Simulation summary

When MgZnGa$_{4}$O$_{8}$ (space group R3m) is calculated with r2SCAN meta-GGA, the theoretical largest spacing between adjacent energy levels near the Fermi level is 2.834 eV and the theoretical HOMO-LUMO gap is 2.834 eV. When Zn0.5Mg0.5Ga2O4 (alloy, spinel, Fd-3m) is measured, the optical gap is 4.75 eV (single crystal, 298 K, direct, from α² extrapolation, optical absorption).